According to DFT-LDA, AsBa<sub>6</sub>N<sub>2</sub>P (Fm-3m, No. 225) (remark: doubtful: it includes the strain energy of another functional's geometry) has a Ba<sub>3</sub>NAs–Ba<sub>3</sub>NP mixing energy (Pm-3m endmembers as reference) of 0.402 meV atom⁻¹.